Within DFT (LDA), a sheet of alpha-zirconium(II) iodide (2L) is found to have a conduction-band effective mass of 0.59 m_e.